Calculated properties

amorphous Al2O3 with 7.2 F per nm², reaction F* + Hf(MeCp)2Me(OMe) → Me* + Hf(MeCp)2F(OMe) (Hf(MeCp)2Me(OMe) = methoxo(methyl)bis(methylcyclopentadienyl)hafnium), 2.22 nm² cell, gas at 10 Pa | transition-state theory on ωB97M-V//r2SCAN+rVV10 (remark: r2SCAN+rVV10 missed its lab check on sticking probabilities; a lower path may exist; an unconfirmed saddle; one patch of a glass that a learned potential made; other bonds change too; the slab has a lower form; with estimated vibrations) | log10 of the net rate per site in s⁻¹, ignoring competing reactions (150 °C): -7.8 | log10 of the net rate per site in s⁻¹, ignoring competing reactions (250 °C): -4.0 | log10 of the net rate per site in s⁻¹, ignoring competing reactions (350 °C): -1.4 | log10 of the net rate per site in s⁻¹, ignoring competing reactions (450 °C): -0.6
bare Cu(111), reaction [C6H6N]* + Si(NCO)4 → NCO* + [C6H6N]Si(NCO)3 at a full inhibitor layer of aniline (bound by aniline → C6H6N* + ½ H2; 5.4 per nm²), 1.48 nm² cell | r2SCAN+rVV10 (remark: a surface atom is drawn up, over an unknown barrier; an unconfirmed saddle) | Bader charge of the reacting Cu atom at the transition state: 0.68 e | Bader charge of the reacting Si atom at the transition state: 3.29 e
clean (100)-oriented TiN surface, reaction GaMe3 → GaMe2* + Me* (GaMe3 = trimethylgallium) at a full inhibitor layer of aniline (bound by aniline → C6H6N* + ½ H2; 4.5 per nm²), 1.78 nm² surface unit cell, gas-phase pressure of 10 Pa | transition-state theory on optB88-vdW//r2SCAN+rVV10 (remark: not checked against measurements; from a constrained structure, not a true saddle; with estimated vibrations) | log10 of the rate constant of the reaction from the adsorbed state in s⁻¹ (250 °C): -12.0
clean (0001) facet of Ru, reaction [C4H9S]* + AlH3(NMe3) → H* + [C4H9S]AlH2(NMe3)* (AlH3(NMe3) = trihydrido(trimethylamine)aluminium) at a full inhibitor layer of butanethiol (bound by BuSH → C4H9S* + ½ H2; 5.7 per nm²), less one molecule per cell,, 1.57 nm² surface unit cell, gas-phase pressure of 10 Pa | transition-state theory on r2SCAN+rVV10 (remark: not checked against measurements; a higher saddle may lie on the way; an upper limit; other bonds change too; with estimated vibrations) | log10 of the net rate per site in s⁻¹, ignoring competing reactions (150 °C): 4.4 | log10 of the net rate per site in s⁻¹, ignoring competing reactions (250 °C): 4.4 | log10 of the net rate per site in s⁻¹, ignoring competing reactions (350 °C): 4.3
methyl-terminated amorphous SiO2 with residual OH (2.8 Si-CH3 and 1.4 OH per nm²), a model of SiOCH, reaction C4H7O2* + H2 → nPrCOOH + H* at a full inhibitor layer of butanoic acid (bound by nPrCOOH + OH* → C4H7O2* + H2O; 0.7 per nm²), in-plane cell area 1.45 nm² | optB88-vdW//r2SCAN+rVV10 (remark: r2SCAN+rVV10 missed its lab check on layers' densities and losses; one patch of a glass that a learned potential made; the slab may have a lower form) | activation barrier (from the adsorbed state): 1.59 eV | transition-state energy (relative to the separated reactants): 1.43 eV | reaction energy (from the separated reactants to the adsorbed products): 0.51 eV | reaction energy (from the separated reactants to the separated products): 1.29 eV | desorption energy of the gaseous product: 0.78 eV
OH-terminated amorphous HfO2 (6.7 OH nm⁻²), reaction Ru(acac)3 → Ru(acac)2* + acac* (Ru(acac)3 = tris(acetylacetonato)ruthenium), in-plane cell area 2.39 nm² | optB88-vdW//r2SCAN+rVV10 (remark: not checked against measurements; one patch of a glass that a learned potential made) | reaction energy (from the separated reactants to the adsorbed products): -0.89 eV
(0001) surface of wurtzite CoO bearing 5.7 bridging OH groups per square nanometre, representing cobalt native oxide, tetrakis(dimethylamido)hafnium adsorbed on a full inhibitor layer of ethanol (bound by EtOH + OH* → C2H5O* + H2O; 5.7 per nm²), in-plane cell area 1.40 nm² | transition-state theory on HSE06-D3(BJ)//r2SCAN+rVV10 (remark: not checked against measurements; with estimated vibrations) | log10 of the rate constant of molecular desorption in s⁻¹ (150 °C): 12.3
bare TaN(100) (cubic, distorted), reaction Ru(dmbd)(CO)3 → RuC9H10O3* (in which its C bonds to the surface's N; Ru(dmbd)(CO)3 = tricarbonyl(2,3-dimethylbutadiene)ruthenium), in-plane cell area 1.54 nm² | r2SCAN+rVV10 (remark: a structure isn't fully relaxed; the ideal slab's distortion is peculiar to this cell) | Bader charge of the reacting N atom at the transition state: -1.45 e | Bader charge of the reacting C atom at the transition state: 0.37 e
bare W(110), tris(tert-butoxy)(hydroxy)silane adsorbed on a full inhibitor layer of (dimethylamino)trimethylsilane (bound by SiMe3(NMe2) → SiC5H14N* + ½ H2; 2.0 per nm²), 1.48 nm² cell | transition-state theory on r2SCAN+rVV10 (remark: not checked against measurements; with estimated vibrations) | Arrhenius activation energy of molecular desorption (250 °C): 0.74 eV | log10 of the prefactor of molecular desorption in s⁻¹ (250 °C): 19.7 | log10 of the rate constant of molecular desorption in s⁻¹ (150 °C): 10.8 | log10 of the rate constant of molecular desorption in s⁻¹ (250 °C): 12.6
amorphous MoO3 with 4.1 OH/nm² (model of the native oxide on Mo), reaction Mo(PhEt)2 → Mo(PhEt)* + PhEt (Mo(PhEt)2 = bis(ethylbenzene)molybdenum), 1.46 nm² surface unit cell, gas-phase pressure of 10 Pa | transition-state theory on HSE06-D3(BJ)//r2SCAN+rVV10 (remark: r2SCAN+rVV10 missed its lab check on sticking probabilities; a lower path may exist; an upper limit; from a constrained structure, not a true saddle; one patch of a glass that a learned potential made; the final products' energy is unknown; the product isn't quite the equation's; with estimated vibrations) | log10 of the net rate per site in s⁻¹, ignoring competing reactions (150 °C): 1.3 | log10 of the net rate per site in s⁻¹, ignoring competing reactions (250 °C): 3.4 | log10 of the net rate per site in s⁻¹, ignoring competing reactions (350 °C): 4.0 | log10 of the net rate per site in s⁻¹, ignoring competing reactions (450 °C): 4.0
clean (110) facet of Mo, AlCl3 adsorbed, in-plane cell area 1.12 nm² | transition-state theory on optB88-vdW//r2SCAN+rVV10 (remark: not checked against measurements) | Arrhenius activation energy of molecular desorption (250 °C): 2.52 eV | log10 of the rate constant of molecular desorption in s⁻¹ (150 °C): -13.8 | log10 of the rate constant of molecular desorption in s⁻¹ (250 °C): -8.0 | log10 of the rate constant of molecular desorption in s⁻¹ (350 °C): -4.1 | log10 of the rate constant of molecular desorption in s⁻¹ (450 °C): -1.3
bare Pt(111), reaction Ru(tmm)(CO)3 → C7H5O3Ru* + H* (by C-H scission; Ru(tmm)(CO)3 = tricarbonyl(trimethylenemethane)ruthenium) at a full inhibitor layer of 3-hexyne (bound by hexyne → C6H9* + ½ H2; 3.0 per nm²), 1.67 nm² cell | r2SCAN+rVV10 (remark: an unconfirmed saddle) | reacting C-H distance at the transition state: 1.63 Å | reacting H-Pt distance at the transition state: 1.58 Å | reacting C-Pt distance at the transition state: 2.15 Å
amorphous WO3 with 4.1 OH per nm² (a model of tungsten's native oxide), carrying the product of O-H* + Mo(MeCp)(CO)2(NO) → O-Mo(CO)2(NO)* + MeCpH, reaction Mo(CO)2(NO)* + H2 → Mo(CO)(NO)(H2)* + CO, 1.46 nm² cell | HSE06-D3(BJ)//r2SCAN+rVV10 (remark: not checked against measurements; an approximate top, which may be no true saddle; includes a rearrangement of the surface; one patch of a glass that a learned potential made; the precursor's own reaction is doubtful) | activation barrier (from the adsorbed state): 1.36 eV
clean CoSi2(111) whose top three atomic planes are Si, Co and Si, in that order, reaction MoO2Cl2 → MoO2Cl* + Cl* at a full inhibitor layer of (dimethylamino)trimethylsilane (bound by SiMe3(NMe2) → SiC5H14N* + H*; 2.7 per nm²), 1.10 nm² surface unit cell, gas-phase pressure of 10 Pa | transition-state theory on r2SCAN+rVV10 (remark: not checked against measurements; from a constrained structure, not a true saddle; the inhibitors move aside, over an unknown barrier; the product can fall back, so it assumes a further step that takes 1 s; the top may be a constrained point on the way into the layer; with estimated vibrations) | log10 of the net rate per site in s⁻¹, ignoring competing reactions (250 °C): -1.6 | log10 of the net rate per site in s⁻¹, ignoring competing reactions (400 °C): -2.4 | log10 of the net rate per site in s⁻¹, ignoring competing reactions (550 °C): -4.6
Si0.5Ge0.5(100)-(2×1) with the dangling bond of each dimer atom saturated by one H, reaction Ge-H* + Ru(dmbd)(CO)3 → Ge-Ru(CO)3(dmbd·H)* (Ru(dmbd)(CO)3 = tricarbonyl(2,3-dimethylbutadiene)ruthenium), 1.22 nm² surface unit cell, gas-phase pressure of 10 Pa | transition-state theory on HSE06-D3(BJ)//r2SCAN+rVV10 (remark: r2SCAN+rVV10 missed its lab check on sticking probabilities; one random arrangement of the alloy; the saddle may be that of another motion) | Arrhenius activation energy of the reaction from the adsorbed state (250 °C): 1.35 eV | log10 of the rate constant of the reaction from the adsorbed state in s⁻¹ (250 °C): -0.6 | log10 of the reverse rate constant in s⁻¹ (250 °C): -0.3 | log10 of the forward rate per site in s⁻¹, ignoring the reverse reaction (250 °C): -8.6
OH-terminated 4H-SiC(0001) (one OH per surface Si atom), reaction O-H* + RuCp2 → O-Ru(C5H5)* + CpH (RuCp2 = bis(cyclopentadienyl)ruthenium), 0.98 nm² surface unit cell, gas-phase pressure of 10 Pa | transition-state theory on r2SCAN+rVV10 (remark: not checked against measurements; on the hexagonally stacked one of this polytype's two terraces) | Arrhenius activation energy of desorption of the gaseous product (250 °C): 0.27 eV | log10 of the prefactor of desorption of the gaseous product in s⁻¹ (250 °C): 15.5 | log10 of the rate constant of desorption of the gaseous product in s⁻¹ (250 °C): 12.9